DFT results

Crystal  Space group  Method  Result
Y2VIr4Ge3  P-4m2  DFT-r2SCAN  absolute local spin moment on V including SOC 0.97 μB
CoPuO4(OH)2  #2  r²SCAN+U  absolute local spin moment on Co including SOC 2.95 μB; absolute local spin moment on Pu including SOC 1.10 μB; total spin moment M_spin with spin–orbit coupling (SOC) 4.95 μB per formula unit
Li2NpZr2S6  #12  DFT-r2SCAN  absolute local spin moment on Np including SOC 3.29 μB
ScRhPt6  P4/mmm  DFT-r2SCAN  absolute local spin moment on Rh including SOC 0.97 μB; absolute local spin moment on Pt including SOC 0.20 μB; total spin moment M_spin with spin–orbit coupling (SOC) 2.13 μB per formula unit
Tl2FePuO8  #2  DFT-r2SCAN  absolute local spin moment on Fe including SOC 3.06 μB; absolute local spin moment on Pu including SOC 1.73 μB; total spin moment M_spin with spin–orbit coupling (SOC) 5.89 μB per formula unit
YPuO5  C2/c  DFT-r2SCAN  absolute local spin moment on Pu including SOC 0.95 μB
NiPd4Pt  #10  DFT-r2SCAN  absolute local spin moment on Ni including SOC 1.20 μB; absolute local spin moment on Pd including SOC 0.28 μB; absolute local spin moment on Pt including SOC 0.30 μB; total spin moment M_spin with spin–orbit coupling (SOC) 2.50 μB per formula unit
TaMnRh2  #139  DFT-r2SCAN  absolute local spin moment on Mn including SOC 3.97 μB
CrAm6Si2S14  #143  DFT-r2SCAN  absolute local spin moment on Cr including SOC 2.61 μB; absolute local spin moment on Am including SOC 5.75 μB; total spin moment M_spin with spin–orbit coupling (SOC) 33.05 μB per formula unit
La3Ni2Pt7  #166  DFT-r2SCAN  absolute local spin moment on Ni including SOC 0.57 μB; total spin moment M_spin with spin–orbit coupling (SOC) 1.26 μB per formula unit
BiCoO(PO4)  #14  r²SCAN+U  absolute local spin moment on Co including SOC 2.60 μB
Tl3Ba2USe6  #12  r²SCAN+rVV10  absolute local spin moment on U including SOC 1.24 μB
Cs2HgNbCl6  #12  r²SCAN+rVV10  absolute local spin moment on Nb including SOC 0.63 μB; total spin moment M_spin with spin–orbit coupling (SOC) 1.00 μB per formula unit
EuInI3  Cmcm  r²SCAN+rVV10  absolute local spin moment on Eu including SOC 6.90 μB; total spin moment M_spin with spin–orbit coupling (SOC) 6.98 μB per formula unit
HfVInC  #186  DFT-r2SCAN  absolute local spin moment on V including SOC 0.70 μB
Na3Mn3TaSe8  #166  DFT-r2SCAN  absolute local spin moment on Mn including SOC 4.11 μB; absolute local spin moment on Ta including SOC 0.23 μB; total spin moment M_spin with spin–orbit coupling (SOC) 13.00 μB per formula unit
Tl3RuCl7  #8  r²SCAN+rVV10  absolute local spin moment on Ru including SOC 1.18 μB
CuRuTeO6  #15  r²SCAN+U  absolute local spin moment on Cu including SOC 0.71 μB; absolute local spin moment on Ru including SOC 1.03 μB
FeI3Br4  #44  r²SCAN+U+rVV10  absolute local spin moment on Fe including SOC 3.83 μB
Cs2Sr2NpS6  #12  r²SCAN+rVV10  absolute local spin moment on Np including SOC 1.49 μB
Sr2AcUO6  #14  r²SCAN+U  absolute local spin moment on U including SOC 0.84 μB; total spin moment M_spin with spin–orbit coupling (SOC) 0.95 μB per formula unit
Na2Tl3RhF9  P-3m1  DFT-r2SCAN  absolute local spin moment on Rh including SOC 0.45 μB
RhPt12Sn3  #123  DFT-r2SCAN  absolute local spin moment on Rh including SOC 1.11 μB; total spin moment M_spin with spin–orbit coupling (SOC) 2.50 μB per formula unit
RbK2PuF6  #14  DFT-r2SCAN  absolute local spin moment on Pu including SOC 4.21 μB; total spin moment M_spin with spin–orbit coupling (SOC) 4.86 μB per formula unit
Sc3Sn  #194  DFT-r2SCAN  absolute local spin moment on Sc including SOC 0.58 μB; total spin moment M_spin with spin–orbit coupling (SOC) 2.41 μB per formula unit
NpCl2F2  #2  r²SCAN+rVV10  absolute local spin moment on Np including SOC 2.48 μB
Li2PbMnBr6  #146  r²SCAN+U+rVV10  absolute local spin moment on Mn including SOC 4.56 μB
NaPbMoF6  #163  r²SCAN+U  absolute local spin moment on Mo including SOC 1.76 μB; total spin moment M_spin with spin–orbit coupling (SOC) 3.00 μB per formula unit
MgPd12Au3  #123  DFT-r2SCAN  absolute local spin moment on Pd including SOC 0.06 μB; total spin moment M_spin with spin–orbit coupling (SOC) 0.67 μB per formula unit
CaPtRhO6  P-31c  DFT-r2SCAN  absolute local spin moment on Pt including SOC 0.27 μB; absolute local spin moment on Rh including SOC 0.88 μB; absolute local spin moment on O including SOC 0.22 μB; total spin moment M_spin with spin–orbit coupling (SOC) 2.88 μB per formula unit
Fe2PtCu  #123  DFT-r2SCAN  absolute local spin moment on Fe including SOC 3.09 μB; absolute local spin moment on Pt including SOC 0.35 μB; total spin moment M_spin with spin–orbit coupling (SOC) 6.43 μB per formula unit
Ra2AgCl6  #14  r²SCAN+rVV10  absolute local spin moment on Ag including SOC 0.38 μB; total spin moment M_spin with spin–orbit coupling (SOC) 1.00 μB per formula unit